Calculated properties

| Formula | Case | Functional | Remark | Oxygen-17 quadrupolar coupling C_Q [MHz] |
|---|---|---|---|---|
| InGaZnO₄ quenched into the amorphous state at 3 K ps⁻¹ | O atom (bonded to 1 In, 1 Ga and 2 Zn; 3.17 Å from the defect) at interstitial H (charge -1; as a hydroxyl; nearest metals Ga at 2.4 Å, Zn at 2.5 Å, Zn at 2.9 Å, Zn at 2.9 Å and Ga at 3.1 Å) | HSE06 on r2SCAN geometries | such values missed their lab check; a learned potential made the glass; metals trap two of the electrons, and in HSE06 such forms are almost never as stable as charge +1 | -3.35 |